Calculated properties

Compound & Symmetry & System & Theory & Remark & Result & measured \\
\hline
BaSrZr2O6 & Amm2 & +1.5% biaxial strain in the (001) plane & GGA-PBEsol & - & E_strained − E_unstrained 5.730 meV atom⁻¹; half-trace of the in-plane stress tensor (compression negative) 4.366 GPa & - \\
rutile TiO2 & P42/mnm & +1.5% [110] uniaxial strain & MACE-MPA-0 (machine-learned potential) & - & E_strained − E_unstrained 2.663 meV atom⁻¹; uniaxial stress (tension positive) 5.237 GPa & - \\
pyrochlore Lu2Ti2O7 & Fd-3m & - & r²SCAN & - & V/N 11.2 A^3/atom & - \\
Ba2TiNbO6 (barium titanium niobium oxide) & P4/mmm & -2% [100] uniaxial strain & GGA-PBE & - & unit-cell parameter c 8.209 Å; density ρ 6.292 g/cm³; mean NN distance 2.182 Å; minimum first-shell coordination distance d_min of Ti 2.002 Å; maximum first-shell Ti–neighbour separation r_max 2.062 Å; avg. transverse strain εT 0.518 % & - \\
MgZnSe2 (magnesium zinc selenide) & P3m1 & - & PET-MAD-S 1.6 (machine-learned potential) & - & lowest zone-center optical phonon frequency (negative if imaginary) 56.40 1/cm & - \\
Sc2InAl2N5 (scandium indium aluminum nitride) & R3m & - & MACE-MPA-0+D3(BJ) (machine-learned potential) & - & V/N 10.3 A^3/atom & - \\
InGaO3 & R3c & +1.6% biaxial strain in the (11-20) plane & r²SCAN & - & calculated Eg (direct) 2.272 eV & unstrained InGaO3 (β-Ga2O3 type, C2/m): band gap = 3.3 eV (approximate) \\
TaMnPb2Si2 (tantalum manganese lead silicide) & C2/m & - & r²SCAN & - & total magnetic moment per atom 0.61 Bohr magnetons per atom & - \\
Fe-Co-Ni compound Fe2CoNi2 & R-3m & +0.75% equibiaxial strain in (0001) & GGA-PBEsol & - & density of states within about 0.2 eV of the Fermi energy 1.128 states/eV per atom; spin polarization P close to the Fermi level -58.79 %; maximum site-projected spin moment 2.417 Bohr magnetons; E_strained − E_unstrained 1.499 meV atom⁻¹; half-trace of the in-plane stress tensor (compression negative) 3.329 GPa & - \\
Ca4GeBr4 & P-43m & - & GGA-PBEsol & - & V/N 34.5 A^3/atom & - \\
KNaPt4Se3S3 & Cm & +1.6% biaxial strain in the (001) plane, other dimensions held & GGA-PBE & - & E_strained − E_unstrained 3.520 meV atom⁻¹; half-trace of the in-plane stress tensor (compression negative) 1.623 GPa & - \\
K5NCl2 & P4/mmm & - & SevenNet-0 (machine-learned potential) & - & lowest zone-center optical phonon frequency (negative if imaginary) 12.85 1/cm & - \\
YSc4GaN6 (yttrium scandium gallium nitride) & P4mm & - & PET-OMat-S (machine-learned potential) & without LO-TO splitting & ω_max(Γ) 612 1/cm & - \\
LiInSe2 (lithium indium selenide) & R-3m & - & revTPSS & - & CBM effective mass 0.36 m_e & - \\
In2GaAlSe6 (indium gallium aluminum selenide) & R3 & +3% [0001] uniaxial strain, lateral dimensions fixed & GGA-PBE & - & mean NN distance 2.632 Å; minimum first-shell coordination distance d_min of In 2.724 Å; maximum first-shell In–neighbour separation r_max 2.969 Å & - \\
HfZrSi8C10 & Cm & - & GGA-PBE & - & hole effective mass (harmonic mean over directions) 0.735 m_e & - \\